DFT results

Task: estimate the DFT (PBEsol) result for the band of the Si-O stretch of OH bonded to Si (mixed with the motion of the slab's own bonds; the higher in wavenumber of 2 such; 2 modes per cell) at the reacting site after the step O-H* + SiMe2(NMe2)2 → O-SiMe(NMe2)2* + CH4 on Q³ α-cristobalite SiO2(101) surface (4.9 SiOH nm⁻²) (supercell cross-section 1.6 nm²) (remark: such values missed their lab check in r2SCAN+rVV10; the product may have lower forms).
Answer: harmonic wavenumber (intensity-weighted mean) 953 cm-1